Simulation summary

Within RPBE, interstitial N at the (114)[1-10] symmetric tilt grain boundary in C11b MoSi2 (one solute atom per 0.81 nm²) (remark: not checked against measurements) is found to have a ΔE_seg for the preferred segregation site, vs an interstitial site in bulk MoSi₂ (<0 = bound) of -2.27 eV. Within r2SCAN meta-GGA, interstitial O at the coincidence interface of tetragonal MoSi2(110) with TiN(001) (Γ = 1/1.06 atoms/nm², 6:12 interface supercell, twisted by 1.7°, TiN lattice strained 2.7% and -3.8%) (remark: not checked against measurements; an idealized interface, with no sites tried inside the TiN) is found to have a ΔE_seg for the preferred segregation site, vs an interstitial site in bulk MoSi₂ (<0 = bound) of -3.59 eV. Within GGA-PBEsol, interstitial N at the coincidence interface of tetragonal MoSi2(110) with β-Si3N4(0001) (Γ = 1/0.53 atoms/nm², 3:1 interface supercell, twisted by 29.9°, Si₃N₄ lattice strained 3.1% and 2.8%) (remark: not checked against measurements; an idealized interface, with no sites tried inside the Si3N4) is found to have a ΔE_seg for the preferred segregation site, vs an interstitial site in bulk MoSi₂ (<0 = bound) of -3.15 eV.